Computed values

* TaSi2 (space group P6_222), freestanding 0.59-nm-diameter nanowire oriented along the [2-1-10] direction, wire stoichiometry Ta3Si6, 9 atoms in the 1D unit cell, temperature 300 K, axial current flow: PBEsol + non-self-consistent spin-orbit coupling on rescaled r2SCAN geometries (remark: not checked against measurements; partly reconstructed from the ideal cut; very sensitive to the Fermi level) ballistic Landauer conductance 1.03 G₀, ballistic Landauer conductance per cross-sectional area G/A 0.296 ×10¹⁵ S/m², (G_bal/A)/(G_bal/A)_bulk 0.795, electrical conductivity normalized to the bulk value for the same constant relaxation time 1.01
* Mo3Si (space group Pm-3n), freestanding 0.87-nm-diameter nanowire oriented along the [110] direction, wire stoichiometry Mo21Si7, 28 atoms in the 1D unit cell, temperature 300 K, axial current flow: PBEsol on rescaled r2SCAN geometries (remark: not checked against measurements) ballistic conductance Gb with EF shifted by -0.2 eV 2.35 G₀, ballistic conductance Gb with EF shifted by -0.1 eV 2.99 G₀, ballistic conductance Gb with EF shifted by +0.1 eV 3.11 G₀, ballistic conductance Gb with EF shifted by +0.2 eV 2.62 G₀
* RhSi (space group P2_13), freestanding 0.44-nm-diameter nanowire oriented along the [110] direction, wire stoichiometry Rh4Si4, 8 atoms in the 1D unit cell, temperature 300 K, axial current flow: DFT-r2SCAN (remark: not checked against measurements; partly reconstructed from the ideal cut; magnetic here, unlike the bulk, perhaps spuriously; another spin state competes; another spin state is nearly tied, and may conduct very differently) ballistic conductance Gb with EF shifted by -0.1 eV 1.37 G₀
* Al3Hf (space group I4/mmm), free-standing 0.63 nm diameter [001] nanowire, D022 structure, 16 atoms per repeat, as Al12Hf4, 300 K, current along the wire: PBEsol on rescaled r2SCAN geometries (remark: not checked against measurements; partly reconstructed from the ideal cut) ballistic conductance Gb with EF shifted by -0.2 eV 1.40 G₀, ballistic conductance Gb with EF shifted by -0.1 eV 1.28 G₀, ballistic conductance Gb with EF shifted by +0.1 eV 1.07 G₀, ballistic conductance Gb with EF shifted by +0.2 eV 1.18 G₀
* Ti (space group P6_3/mmc), freestanding 0.78-nm-diameter nanowire oriented along the [10-10] direction, longitudinal transport at 300 K, 14 atoms per period: RPBE on rescaled r2SCAN geometries (remark: not checked against measurements; partly reconstructed from the ideal cut; a lower magnetic state may have been missed; functionals differ widely on its moments) ballistic Landauer conductance 4.90 G₀, ballistic Landauer conductance per cross-sectional area G/A 0.779 ×10¹⁵ S/m², (G_bal/A)/(G_bal/A)_bulk 1.30, electrical conductivity normalized to the bulk value for the same constant relaxation time 0.856, majority-spin ballistic conductance fraction G_maj/(G_maj + G_min) 47 %
* OsAl (space group Pm-3m), free-standing 0.81 nm diameter [111] nanowire, 20 atoms per repeat, as Al10Os10, 300 K, current along the wire: RPBE on rescaled r2SCAN geometries (remark: not checked against measurements; partly reconstructed from the ideal cut; functionals differ widely on its moments) ballistic conductance Gb with EF shifted by -0.2 eV 4.10 G₀, ballistic conductance Gb with EF shifted by -0.1 eV 4.63 G₀, ballistic conductance Gb with EF shifted by +0.1 eV 4.03 G₀, ballistic conductance Gb with EF shifted by +0.2 eV 3.65 G₀
* ZrN (space group Fm-3m), freestanding 1.03-nm-diameter nanowire oriented along the [100] direction, wire stoichiometry Zr16N16, 32 atoms in the 1D unit cell, temperature 300 K, axial current flow: DFT-r2SCAN (remark: not checked against measurements) ballistic Landauer conductance 9.14 G₀, ballistic Landauer conductance per cross-sectional area G/A 0.843 ×10¹⁵ S/m², (G_bal/A)/(G_bal/A)_bulk 0.803, electrical conductivity normalized to the bulk value for the same constant relaxation time 0.543
* Nb3Al (space group Pm-3n), freestanding 0.42-nm-diameter nanowire oriented along the [100] direction, wire stoichiometry AlNb3, 4 atoms in the 1D unit cell, temperature 300 K, axial current flow: PBEsol on rescaled r2SCAN geometries (remark: not checked against measurements) ballistic conductance Gb with EF shifted by -0.2 eV 0.751 G₀, ballistic conductance Gb with EF shifted by -0.1 eV 0.0247 G₀, ballistic conductance Gb with EF shifted by +0.1 eV 0.0277 G₀, ballistic conductance Gb with EF shifted by +0.2 eV 0.799 G₀
* TiAl (space group P4/mmm), freestanding 1.14-nm-diameter nanowire oriented along the [110] direction, indices of the four-atom cell, 18 atoms per repeat (Al9Ti9), 300 K, axial current: DFT-r2SCAN (remark: not checked against measurements; magnetic here, unlike the bulk, perhaps spuriously; another spin state competes) ballistic conductance Gb with EF shifted by -0.2 eV 6.27 G₀, ballistic conductance Gb with EF shifted by -0.1 eV 5.10 G₀, ballistic conductance Gb with EF shifted by +0.1 eV 4.80 G₀, ballistic conductance Gb with EF shifted by +0.2 eV 5.18 G₀
* ZrSi2 (space group Cmcm), freestanding 0.93-nm-diameter nanowire oriented along the [001] direction, wire stoichiometry Zr5Si10, 15 atoms in the 1D unit cell, temperature 300 K, axial current flow: PBEsol on rescaled r2SCAN geometries (remark: not checked against measurements; partly reconstructed from the ideal cut; very sensitive to the Fermi level) ballistic conductance Gb with EF shifted by -0.2 eV 3.35 G₀, ballistic conductance Gb with EF shifted by -0.1 eV 3.48 G₀, ballistic conductance Gb with EF shifted by +0.1 eV 3.81 G₀, ballistic conductance Gb with EF shifted by +0.2 eV 5.51 G₀